DFT results

With r²SCAN, we obtain for O vacancy in amorphous SiO2 stack with TaN(001) electrodes and 4.0 extra O per nm² (in the a-SiO2 dielectric, 3.9 Å from the terminating plane of the electrode at interface 2, first shell of 2 Si, density per area 8.0×10¹³ cm⁻²) (remark: one site in one model) a smallest Si-Si separation across the vacancy of 2.31 angstrom.